ordered TaW0.5Mo0.5C2 in Amm2, W_{Ta} (q = 0) (site 1 of 2), 24-atom cell / PBEsol / average outward relaxation of the first-neighbor shell around the defect: -0.028 Å / largest displacement of a host atom: 0.029 Å
YTaO4 (yttrium tantalate) in P21, H_{O} (site 2 of 4), 1 in 16 / r2SCAN+D3(BJ)-ATM (remark: doubtful: it includes the strain energy of another functional's geometry) / substitution energy: 5.50 eV
ordered Ta0.5Nb0.5C in P-6m2 / PBEsol / unit-cell edge length a: 3.024 Å / lattice parameter c: 5.715 Å / crystal density: 10.93 g/cm^3 / average nearest-neighbour interatomic distance: 2.255 Å / shortest interatomic distance: 2.254 Å
orthorhombic zinc germanium nitride(100) surface, 5.4 Å film / HSE06@PBE / calculated E_g^dir: 2.911 eV [measured: bulk ZnGeN2 (Pna21): band gap = 3.4 eV (photoluminescence)]